Formula  Case  Method  Remark  F-Hf-F bond angle (min.) [degrees]  Maximum bond angle θ(F-Hf-F) [degrees]
gaseous HfCpF3⁻  doublet, anion of: (cyclopentadienyl)trifluorohafnium  ωB97X-D3(BJ)  the ion is at best metastable  86  138